{"compound": "gas-phase dissociation SnCpCl3⁻ → SnCpCl2⁻ (rearranged) + Cl", "method": "ωB97M-V//ωB97X-D3(BJ)", "remark": "not checked against measurements", "dissociation energy at 0 K [eV]": 1.91}